DFT results

Al₃YTe₆ in P2₁/c, No. 14, spin-unpolarized | r2SCAN+rVV10 | formation energy from the elements -0.81 eV atom⁻¹
VNb₂O₅ in P2₁/c, No. 14 | r2SCAN+U | formation energy from the elements -2.67 eV atom⁻¹
CrInMnCs₂AsF₆ in P2₁, No. 4 | r2SCANh | formation energy from the elements -2.48 eV atom⁻¹
MoZrO₄ in P2₁/c, No. 14 | DFT (r2SCAN) | formation energy from the elements -2.88 eV atom⁻¹
Ni2NbO5 in Pbcn | hybrid DFT (HSE06) | formation energy from the elements -1.93 eV atom⁻¹
Pd₂RhCo in P6̄m2, No. 187 | DFT (r2SCAN) | formation energy from the elements 0.09 eV atom⁻¹
Cs5Rb19Te12 in P-62m | DFT (PBEsol) | formation energy from the elements -0.95 eV atom⁻¹
Fe₂LaSrHO₅ in P4/mmm, No. 123 | r2SCAN+U | formation energy from the elements -2.30 eV atom⁻¹
Al₈Rh₉Ni₃Co₄ in Pmma, No. 51 | DFT (r2SCAN) | formation energy from the elements -0.76 eV atom⁻¹
HfAlBO₅ in C2/m, No. 12 | DFT (r2SCAN) | formation energy from the elements -3.21 eV atom⁻¹
Ba₂Si₅N₈ in Pmn2₁, No. 31 | DFT (r2SCAN) | formation energy from the elements -1.37 eV atom⁻¹
ZrCuBa₂N₃ in Pmma, No. 51 | DFT (r2SCAN) | formation energy from the elements -1.01 eV atom⁻¹